Calculated properties

compound & space group & case & method & remark & result \\
\hline
unpassivated (110) face of rutile-structured TiO2 & - & ordered monolayer of the carboxylic acid C19H38O2 (R-COOH → RCOO* + H*, R = octadecyl, H* on a surface anion), areal density 2.61 nm⁻², 1-molecule supercell & r2SCAN+rVV10 on rev-vdW-DF2 geometries & not checked against measurements; sensitive to the slab's thickness & energy change per molecule on reaction of the gas with the uncoated surface (negative if energy is released) -3.32 eV \\
YAG (Y3Al5O12) & Ia-3d & Pd_Y center & G₀W₀@r2SCAN + r2SCAN relaxation energies & less sure for a partly filled d or f shell; the carriers may be the host's own; a charge may not be stable; the host's gap may be too narrow; a doubtful quasiparticle; not converged with the cell's size; not checked against measurements & ε(2+/+) − E_v 0.67 eV \\